- wurtzite GaN (P63mc), La on Ga's site, charge +1, 1 unpaired electron: r²SCAN (remark: rough, as its electronic state depends on the k-points) shortest La–N interatomic distance 2.27 angstrom, 2nd to 3rd shortest La–N interatomic distance 2.28 angstrom, distance between La and its 4th closest N neighbour 2.31 angstrom